Task: estimate the r2SCAN+D3(BJ) result for Bi2Se2IBr (Pm) (+1.6% uniaxial strain along [001]) (remark: without LO-TO splitting).
Answer: highest phonon wavenumber at q = 0 (without LO–TO splitting) 178 cm^-1

Q: What does DFT-PBEsol give for Na4H3F (I4/mmm) (remark: without LO-TO splitting)?
A: The highest phonon wavenumber at q = 0 (without LO–TO splitting) is 815 cm^-1.